First-principles data

At the SCAN level, VW3MoC4N in Cm (+2.25% uniaxial strain along [100]) shows a density of electronic states g(E) within roughly 0.2 eV on either side of the Fermi level of 0.146 states/eV per atom.